We ran RPBE//r2SCAN+rVV10 on the reaction O-SbI2* + H2O → O-SbI(OH)* + HI (co-reactant's ligand exchange; following O-H* + SbI3 → O-SbI2* + HI; the grafted Sb is bonded to one O of the surface) on SiO$_{2}$(101) surface (α-cristobalite) bearing 4.9 OH/nm² as single silanols (surface supercell of 1.63 nm²) (remark: not checked against measurements) and found that its ΔE$_{ads}$ before reaction (negative if bound) is -0.38 eV, its reaction energy after desorption of the gaseous product, relative to the separated reactants is 0.54 eV, its reaction energy from separated reactants to adsorbed products, before desorption is 0.53 eV and its ΔE$_{des}$ of the gaseous product is 0.01 eV.